Computed values

When O3-type CrNaO₂ is calculated with PBEsol (remark: not the ground state), the electron effective mass m* is 1.42 mₑ.
We ran PBE+D3(BJ) on CdI2-type HfSe₂ and found that its atomic volume is 24.2 A^3/atom.
We ran revTPSS on yttrium gallium aluminum nitride (Y₂Ga₃AlN₆) (space group Cm, No. 8) and found that its calculated direct band gap is 1.779 eV.
We ran rev-vdW-DF2 on Mg2CdSnO4 (space group P4mm) and found that its a is 3.918 Å, its c-axis length is 7.457 Å, its density is 4.987 g/cm^3 and its avg. NN distance r_NN is 2.082 Å.
We ran TASK on barium calcium titanium oxide (BaCaTi₂O₆) (space group P4/mmm, No. 123) (same cell size and shape as BaSrTi₂O₆) (remark: doubtful) and found that its hole effective mass m_h* harmonically averaged over directions is 1.076 mₑ.
We ran PBE+D3(BJ) on AsF₆Sb (space group Pm, No. 6) (sheared by +1.8% between the [100] and [010] axes) and found that its electron effective mass m* is 1.60 mₑ.
We ran PBEsol on L12 NiAu3 (space group Pm-3m) and found that its Voigt–Reuss–Hill shear modulus is 31.53 GPa, its Hill Young's modulus E_H is 89.47 GPa, its stiffness matrix element C11 is 208.0 GPa, its stiffness matrix element C12 is 172.1 GPa, its stiffness matrix element C44 is 46.02 GPa and its VRH Poisson's ratio is 0.419.
When Ga₂In₂Se₃Te (space group P3m1, No. 156) is calculated with LDA (remark: doubtful: it includes the strain energy of another functional's geometry), the ΔH_f is -0.40 eV per atom.
When RbNiI3 (space group P63/mmc) is calculated with PBEsol0, the net magnetic moment μ is 0.40 μB per atom.
When NiAs-type CrSb (space group P6₃/mmc, No. 194) ((101̄0)-plane biaxial strain: +3.6%, cell clamped out of plane) is calculated with WC, the N(E) within ~0.2 eV of E_F is 0.528 states/eV per atom, the average v_F is 4.626 10⁵ m/s, the DOS spin polarization near E_F is 46.28 % and the largest on-site spin moment is 3.189 μB. As measured, unstrained CrSb (NiAs type, P63/mmc) has an ordered moment of 2.8 μB (for Cr, neutron diffraction).
When copper antimonide (Cu₂Sb) (space group P4/nmm, No. 129) (+1.5% biaxial strain parallel to (001)) is calculated with LDA, the N(E) within ~0.2 eV of E_F is 0.277 states/eV per atom, the ΔE vs. the undeformed cell is 3.935 meV per atom and the average of the two in-plane principal stresses (tension taken as positive) is 2.354 GPa.
We ran LDA on rock-salt MgS (space group Fm-3m) (+1% biaxial strain in the (001) plane) and found that its electron effective mass m* is 0.34 mₑ.
We ran AM05 on the Mo-Ga compound MoGa₄ (space group Immm, No. 71) (under 8 GPa pressure) (remark: doubtful) and found that its N(E) within ~0.2 eV of E_F is 0.192 states/eV per atom.
When chromium manganese nickel phosphide (CrMn₂Ni₃P₃) (space group Amm2, No. 38) (-2% biaxial strain parallel to (010)) is calculated with PBEsol, the net magnetic moment μ is 0.77 μB per atom.
We ran PET-MAD-S 1.6 (machine-learned potential) on rutile O₂Sn (+1.5% biaxial strain parallel to (001)) and found that its lowest zone-centre optic mode frequency (negative when imaginary) is 109.2 1/cm.
We ran SevenNet-0 (machine-learned potential) on magnesium ruthenium phosphide (MgRuP₂) (space group R3m, No. 160) (remark: doubtful: it relaxed to a cell whose proportions differ from the given one's by over 8%) and found that its atomic volume is 17.1 A^3/atom.